Computed values

| Crystal | Symmetry | System | Theory | Remark | Result |
|---|---|---|---|---|---|
| CaIr2Zn4 | I4/mmm | neutral Ca vacancy, 28-atom cell, from the pure elements | HSE06 | doubtful: it includes the strain energy of another functional's geometry | E_form 0.36 eV |
| Ag2GeS2Te | Imm2 | (010) surface, 11.9 Å film | r²SCAN+D3(BJ) | - | ionization energy 5.11 eV |
| BaIrCu | C2/m | - | PET-OMat-S (machine-learned potential) | - | incompressibility 57 GPa |
| HfV2SnS8 | Pm | sheet, 1 layer | rVV10 | - | workfunction 6.13 eV |
| SmAuBi2 | P4/nmm | - | mTASK | - | mean density of states in a window of roughly ±0.2 eV centred on EF 1.148 states/eV per atom; spin polarization around the Fermi energy 60.53 %; largest single-site spin moment (m_max) 5.458 μ_B |
| ordered Hf1.5Ti1.5Si2 | Amm2 | - | HSEsol | - | calculated energy band gap 0.00 eV |
| ordered Sn0.4Ge0.6 | C2/c | substitutional Pb impurity at the Sn site (next to 4 Ge), 1 of 12 replaced | optPBE-vdW | - | mean density of states in a window of roughly ±0.4 eV centred on EF 0.120 states/eV per atom |
| Sc10CoNi | P-1 | - | PBEsol | - | volume 20.7 Å³ per atom |
| FePtCu | Imm2 | neutral Fe antisite on the Cu site, 27 atoms per supercell, pure elements as reference | r2SCAN | - | E_form 0.23 eV |
| Fe2MnSnN | P4/mmm | Ga substituting for Sn, 12.5% Ga | PBEsol | doubtful: a reported test of magnetic order or of stability may not show what is said of it | net spin magnetic moment per cell 19.63 μ_B; largest single-site spin moment (m_max) 1.327 μ_B |
| Ra2CaSeO6 | Fm-3m | - | r2SCAN | - | ΔEf -2.33 eV per atom |
| Cd2ZnSeTe2 | P3m1 | substitutional Sb impurity at the Se site (next to 3 Cd and 1 Zn), 1 of 6 replaced | r²SCAN+D3(BJ)-ATM | doubtful: the moment doesn't fit the electron count, so bands are partly filled on this k-mesh | net spin magnetic moment per cell 0.555 μ_B; largest single-site spin moment (m_max) 0.099 μ_B |
| LaY5N6 | C2/m | - | r2SCAN | - | volume 15.3 Å³ per atom |
| CdZnSiO4 | Cm | substitutional Au impurity at the Zn site (3-fold site), 1 of 4 replaced | PBEsol | doubtful | calculated width of the largest electronic gap close to EF 0.288 eV |
| Ba3Ti2SnO9 | P-3m1 | neutral interstitial O, 30 atoms per supercell, pure elements as reference | SevenNet-l3i5 (machine-learned potential) | - | E_form 1.58 eV |
| IrRhZnSn | F-43m | - | LDA | - | mean density of states in a window of roughly ±0.2 eV centred on EF 0.559 states/eV per atom; avg. Fermi velocity vF 3.971 10⁵ m/s |
| Mg4PdAg2Sn | R-3m | neutral Ag vacancy, 32-atom cell | r2SCAN | - | mean density of states in a window of roughly ±0.4 eV centred on EF 0.275 states/eV per atom |
| Ta4Pd | Fmmm | - | PBEsol+DMFT | - | calculated energy band gap 0.00 eV |
| Mg2ScSn3 | Cmmm | (100) surface, d_slab = 9.0 Å | r2SCAN | - | workfunction 3.88 eV |
| Y3Cu3Sb4 | I-43d | substitutional P impurity at the Sb site, 1 of 16 replaced | PBEsol | - | substitution energy -0.01 eV |
| Ta3Nb5P8 | Cm | C substituting for P (site 4 of 8), 1 in 16 | PBEsol | - | mean density of states in a window of roughly ±0.4 eV centred on EF 0.324 states/eV per atom |
| Ti2FeIr | Fm-3m | (110) surface, d_slab = 8.5 Å | rMS-RPBEl | - | mean density of states in a window of roughly ±0.2 eV centred on EF 0.558 states/eV per atom; spin polarization around the Fermi energy -16.97 %; largest single-site spin moment (m_max) 1.424 μ_B |
| Ge3Te4 | R-3m | sheet, 2 layers | r²SCAN+rVV10 | doubtful | energy of cleavage 0.44 J/m^2 |
| ordered Cd0.5Hg0.25Zn0.25Te | Amm2 | substitutional Cu impurity at the Zn site, 1 of 4 replaced | rMS-RPBEl | doubtful: it includes the strain energy of another functional's geometry | substitution energy 1.10 eV |